Simulation summary

## Sr9In3O2 (P-3m1)
r²SCAN results
average volume of strontium atoms by Bader partitioning: 23.2 Å³
average volume of indium atoms by Bader partitioning: 63.3 Å³
average volume of oxygen atoms by Bader partitioning: 17.2 Å³

## BaNO3Cl (Pnma)
r²SCAN results
average volume of barium atoms by Bader partitioning: 24.5 Å³
average volume of nitrogen atoms by Bader partitioning: 5.4 Å³
average volume of chlorine atoms by Bader partitioning: 27.6 Å³
average volume of oxygen atoms by Bader partitioning: 13.8 Å³

## Sn3Pd4YLa2 (P-4m2)
r²SCAN results
average volume of lanthanum atoms by Bader partitioning: 24.4 Å³
average volume of yttrium atoms by Bader partitioning: 16.7 Å³
average volume of palladium atoms by Bader partitioning: 24.3 Å³
average volume of tin atoms by Bader partitioning: 24.4 Å³

## FeMn5Ta6 (Immm)
r²SCAN results
average volume of tantalum atoms by Bader partitioning: 14.5 Å³
average volume of manganese atoms by Bader partitioning: 13.7 Å³
average volume of iron atoms by Bader partitioning: 13.9 Å³

## HgAgBr3 (Cmc2_1)
r²SCAN+rVV10 results
average volume of silver atoms by Bader partitioning: 20.1 Å³
average volume of mercury atoms by Bader partitioning: 24.7 Å³
average volume of bromine atoms by Bader partitioning: 33.6 Å³

## BaSrNiF6 (P-31c)
r²SCAN+U results
average volume of barium atoms by Bader partitioning: 26.7 Å³
average volume of strontium atoms by Bader partitioning: 17.4 Å³
average volume of nickel atoms by Bader partitioning: 8.9 Å³
average volume of fluorine atoms by Bader partitioning: 17.3 Å³

## Tl3InNp2S6 (C2/m)
r²SCAN+rVV10 results
average volume of thallium atoms by Bader partitioning: 30.0 Å³
average volume of indium atoms by Bader partitioning: 15.8 Å³
average volume of neptunium atoms by Bader partitioning: 21.0 Å³
average volume of sulfur atoms by Bader partitioning: 27.8 Å³

## Rb2B10O14(OH)4·H2O (P-1)
r²SCAN results
average volume of rubidium atoms by Bader partitioning: 27.1 Å³
average volume of hydrogen atoms by Bader partitioning: 1.8 Å³
average volume of boron atoms by Bader partitioning: 1.4 Å³
average volume of oxygen atoms by Bader partitioning: 16.6 Å³

## Ir5W4Mg (P4/mmm)
r²SCAN results
average volume of magnesium atoms by Bader partitioning: 5.0 Å³
average volume of tungsten atoms by Bader partitioning: 13.0 Å³
average volume of iridium atoms by Bader partitioning: 18.4 Å³

## C11H18N8O3 (Pmn21)
r²SCAN+rVV10 results
average volume of carbon atoms by Bader partitioning: 6.4 Å³
average volume of hydrogen atoms by Bader partitioning: 5.0 Å³
average volume of oxygen atoms by Bader partitioning: 18.3 Å³
average volume of nitrogen atoms by Bader partitioning: 15.5 Å³

## AlIn2Au4Ba (R-3m)
r²SCAN results
average volume of barium atoms by Bader partitioning: 28.2 Å³
average volume of gold atoms by Bader partitioning: 26.7 Å³
average volume of indium atoms by Bader partitioning: 21.1 Å³
average volume of aluminum atoms by Bader partitioning: 7.6 Å³

## CaMg3In4 (P4/mmm)
r²SCAN results
average volume of calcium atoms by Bader partitioning: 14.7 Å³
average volume of magnesium atoms by Bader partitioning: 8.5 Å³
average volume of indium atoms by Bader partitioning: 37.8 Å³

## GaNiMg4 (C2/c)
r²SCAN results
average volume of magnesium atoms by Bader partitioning: 8.2 Å³
average volume of nickel atoms by Bader partitioning: 34.2 Å³
average volume of gallium atoms by Bader partitioning: 46.1 Å³

## Sr3Sb2 (Pnma)
r²SCAN+rVV10 results
average volume of strontium atoms by Bader partitioning: 22.8 Å³
average volume of antimony atoms by Bader partitioning: 59.3 Å³

## CuAgSe (Cm)
r²SCAN+rVV10 results
average volume of silver atoms by Bader partitioning: 18.2 Å³
average volume of copper atoms by Bader partitioning: 14.5 Å³
average volume of selenium atoms by Bader partitioning: 27.6 Å³

## Sn3Mg5 (Cmmm)
r²SCAN results
average volume of magnesium atoms by Bader partitioning: 8.0 Å³
average volume of tin atoms by Bader partitioning: 49.4 Å³